Simulation summary

| Crystal | Space group | Case | Theory | Remark | Result |
|---|---|---|---|---|---|
| OH adsorbed on Si(100)-(2×1), with one F on each dimer atom | - | coverage 0.85 per nm², reacted: its O on 2 Si, inserted into a surface bond, and in the surface 1 Si-Si bond opened | r²SCAN+rVV10 | not checked against measurements; electrons probably enter the slab's conduction band, so it's sensitive to the cell and method; other products may be lower | reactive adsorption energy E_ads vs. gas-phase adsorbate (more negative = stronger binding) -3.33 eV |
| HfO2:Al (Pca2₁, 6.25% cation-site substitution, 1.56% of O sites vacant for charge balance) | - | film orientation (111), biaxial strain -1%, alloy model: one Hf30Al2O63 SQS, domain state: single, tensor axes: 1 = long axis, 3 = P direction from the fluorite reference | DFT (PBEsol) | not checked against measurements | elastic stiffness coefficient c44 (Voigt notation) 74 GPa; elastic stiffness coefficient c55 (Voigt notation) 65 GPa; elastic stiffness coefficient c66 (Voigt notation) 105 GPa |
| m-ZrO2 | - | C-on-O substitution adjacent to a C-on-O substitution, charge +2, on the O site with 3 Zr at 2.05 to 2.16 Å, atom: C with 1 C at 1.25 Å and 3 Zr at 2.36 to 2.75 Å, part of the defect | r²SCAN ΔSCF | such values missed their lab check; less sure, as charge may have moved towards the hole | C 1s BE shift referenced to the C_i defect with charge +4 -7.93 eV; C 1s XPS shift due to final-state effects (referenced to interstitial carbon in the +4 charge state) -0.94 eV |
| gaseous RuF6 | - | name: ruthenium hexafluoride | ωB97M-V//ωB97X-D3(BJ) | a ground state's spin is unsure; the ion may have a lower form | ΔE_relax (cation, neutral geometry → cation geometry) 0.02 eV |
| reaction of Si(CH3)(OSiH3)3 with H2O2 in water to give Si(OCH3)(OSiH3)3 and H2O | - | 1 M in pure H2O, no dissociation, no explicit solvent waters | r²SCAN-D4/SMD//B3LYP-D4 | checked against only a few measurements | Gibbs free energy of reaction at 25 °C -318.9 kJ/mol |
| Al3Sc | Pm-3m | Pd on Sc's site at the superlattice intrinsic stacking fault on (111), with a shift of 1/3[-1-12] | r2SCAN meta-GGA | - | Bader charge of Pd at the site nearest the fault plane -2.35 e; nearest-neighbor distance of Pd on the site nearest the fault plane 2.455 angstrom; QTAIM charge of Pd at a site remote from the fault -2.20 e; nearest-neighbor distance of Pd far from the fault 2.509 angstrom; ΔV_rel at a site remote from the fault plane -2.0 Å^3 |
| bare Ru(0001) surface | - | reaction [C4H9S]* + HfCl4 → Cl* + [C4H9S]HfCl3 at a full inhibitor layer of butanethiol (bound by BuSH → C4H9S* + ½ H2; 5.7 per nm²), less one molecule per cell,, 1.57 nm² slab cell, gas phase at 10 Pa | transition-state theory on optB88-vdW//r²SCAN+rVV10 | not checked against measurements; from a constrained structure, not a true saddle; the top may be a constrained point on the way into the layer; with estimated vibrations | log10 of the surface reaction rate constant relative to the adsorbed state, k in s⁻¹, T = 250 °C 0.7 |
| Al vacancy on Al/Au-terminated fluorite AuAl2(110) | - | ideal, unreconstructed surface | r2SCAN meta-GGA | not checked against measurements; this ideal face wouldn't be stable in equilibrium | hTST prefactor for jumps across [-110] 6.0 THz; magnitude of the imaginary frequency at the saddle point, across [-110] 1.8 THz |
| dissociative attachment process e + MoClBr4 → Br + MoClBr3⁻ in the gas phase | - | - | PBE0-D3(BJ)//ωB97X-D3(BJ) | not checked against measurements | thermodynamic threshold (T = 0 K) -1.52 eV |
| Al(N(CH3)2)Cl2 adsorbed on Al-terminated θ-CuAl2(001) | - | - | rev-vdW-DF2 | this method missed its lab check | binding energy to the surface (negative if bound) -2.28 eV; reaction energy of formation from solid aluminum and the gases CH4, NH3, HCl and H2 -2.82 eV |
| wurtzite ZnO doped with 75% Mg on the cation sites | - | zero external stress, random alloy modelled by one Mg36Zn12O48 SQS | DFT-LDA | the same calculation in r2SCAN+rVV10 missed its lab check | in-plane optical dielectric constant (perpendicular to c) 3.30; ε∞,∥ 3.39 |
| TaSi2 | P6222 | Mg migration by the vacancy mechanism, on Si's site, paired with a vacancy of Si | optB86b-vdW on r²SCAN geometries | not checked against measurements; activation energies built on it missed their lab check | activation energy for migration in the [001] direction 0.88 eV; upper bound on the barrier to 3D long-range migration, Em 1.27 eV; highest saddle-point energy for solute jumps, relative to the most stable solute–vacancy pair 0.46 eV |